{"formula": "interstitial Au in a-SiCN:H with 39 at.% H", "case": "q = +3, average of the lowest-energy sites of the cells", "xc": "r2SCAN", "remark": "the glass is a bond-switching model; charge or spin leaves the guest in some cells", "Bader charge of Au [e]": 0.15, "total magnetic moment [μ_B]": 0.5}